At the SCAN level, Ti2Nb2Ru in R-3m (remark: doubtful: it includes the strain energy of another functional's geometry) shows an energy of mixing ΔE_mix (reference states: Ti4Ru and Nb4Ru, both in space group R-3m) of 55.49 meV atom⁻¹.